Computed values

bixbyite indium sesquioxide [Ia-3, no. 206], indium vacancy defect neighboring an oxygen vacancy defect (VIn–VO), charge 0, spin 1/2, on the In site with 6 O at a mean 2.19 Å, about C1 symmetry, nucleus: In with 6 O at 2.05 to 2.28 Å, 2.28 Å from the atom with the most spin; r2SCAN on HSE06 geometries (remark: this charge is never the stable one; the sign means little, as η is near 1); C_Q(¹¹⁵In): 186 MHz
IGZO (InGaZnO4) [P2/m, no. 10], silver atom occupying a gallium lattice site (AgGa), Ga and Zn ordered in rows, charge -1, spin 1/2, about Cs symmetry, nucleus: In with 6 O at 2.16 to 2.23 Å, 3.68 Å from the atom with the most spin; r2SCAN on HSE06 geometries; C_Q(¹¹⁵In): 181 MHz; atomic spin population (Voronoi partitioning): 0.000 electrons